Simulation summary

Compound	Space group	Case	Functional	Result
Cs2Rb2K4Pd3PtTe8	#1	-	DFT-HSE06	volume per atom 35.4 A^3/atom
cubic In2Ge2O7	-	Sr substituting for In (SrIn), 1-in-8 replacement	PET-OMat-S+D3(BJ) (machine-learned potential)	ΔE_sub -2.02 eV
LaNiAuSn2	#67	Sb substituting for Sn (SbSn) (5-fold site), 1-in-12 replacement	DFT-r2SCAN	ΔE_sub -0.22 eV
LaTa6Sn6	#191	-	r2SCAN+SOC	N(E) within ~0.4 eV of E_F 0.336 states/eV per atom
CSi3	#67	-	DFT-HSE06	N(E) within ~0.4 eV of E_F 0.071 states/eV per atom
Sc2BiSe	#160	(11-20)-oriented surface, 5.8 Å thick	DFT-r2SCAN	surface energy γ 0.84 J/m^2
SrCu2O3	Cmmm	Zn substituting for Cu, 1 in 12	DFT-HSE06	ΔE_sub -1.31 eV
Sc3Ti5N8	R-3m	-	DFT-PBEsol	E_form -1.99 eV per atom
ordered MgS0.2Se0.8	#71	(010)-oriented surface, 8.1 Å thick	sX-LDA	theoretical E_g (direct) 2.453 eV
RhPd2In4	#139	-	vdW-DF-C09	N(E) within ~0.4 eV of E_F 0.492 states/eV per atom
MgScPt	-	film, in (001) orientation,, about 8 Å thick, orientation given in the ordered crystal's axes, with hafnium in place of the outermost scandium	MVS	N(E) within ~0.2 eV of E_F 0.650 states/eV per atom
Mg5Ni	#189	-	MN12-L	N(E) within ~0.4 eV of E_F 0.435 states/eV per atom